formula; space group; system; method; remark; surface energy [J/m²]
NbW2Mo4; I4mm; (100) surface, 7.9 Å film; vdW-DF3-opt2; doubtful: it includes the strain energy of another functional's geometry; 3.80